Q: What does DFT-r2SCAN give for SrLa2B15H2 (I4/mmm)?
A: The volume is 10.4 A^3/atom.

Q: What does DFT-r2SCAN give for TlNi<sub>2</sub>O<sub>4</sub> (#227)?
A: The volume is 11.4 A^3/atom.